Crystal; System; Method; Remark; Shortest bond length between an Cl atom of the adsorbate and an Al atom of the surface [Å]; Shortest bond length between an B atom of the adsorbate and an O atom of the surface [Å]; Largest-magnitude change in B-Cl bond length on adsorption (signed) [Å]
BCl3 adsorbed on bare amorphous Al2O3; coverage 0.90 per nm², intact; r2SCAN+rVV10; "one small patch, and a learned potential made the glass; at best metastable, as a reacted form is lower in r2SCAN+rVV10; a bond of the surface opens"; 2.40; 1.43; 0.229